Simulation summary

(0001) intermetallic Pt$_8$Ag surface [No. 162], d$_{slab}$ = 20.4 Å | r2SCAN | N(E) within ~0.2 eV of E$_F$ 1.450 states/eV per atom
Hf3Au5 [P4/mmm], (110) surface, 12.4 Å film | r2SCAN | workfunction 4.47 eV
Ge$_3$O$_2$Sc$_4$Y$_2$ [No. 139], neutral $\mathrm{V_{O}}$ defect, 33-atom supercell, referenced to the pure elements | PBEsol | formation enthalpy 6.66 eV
CGeY$_3$ [No. 63], neutral $\mathrm{N_{i}}$ defect, 30-atom supercell, referenced to the pure elements | MS-PBEl (remark: doubtful: it includes the strain energy of another functional's geometry) | formation enthalpy -2.03 eV
RbCrSe2 [P-3m1] | LDA | harmonic mean of the directional hole effective masses 2.175 m₀ | largest local magnetic moment (spin contribution) 2.829 μB
yttrium scandium indium nitride YScIn$_2$N$_4$ [No. 10], neutral $\mathrm{V_{In}}$ defect (site 1 of 2), 32 atoms/cell | HSE06 | calculated largest spacing between adjacent energy levels near the Fermi level 1.641 eV | calculated energy separation between the highest filled and lowest empty states 0.000 eV | total spin moment m$_s$ of the cell 3 μB | largest local magnetic moment (spin contribution) 0.444 μB
intermetallic IrAgCu$_6$ [No. 123], neutral $\mathrm{Cu_{Ag}}$ defect, 32-atom supercell, referenced to the pure elements | r2SCAN | formation enthalpy -0.22 eV
(1 0 0) intermetallic Pd$_4$Au$_5$ surface [No. 139], d$_{slab}$ = 8.5 Å | HSE06 | workfunction 5.05 eV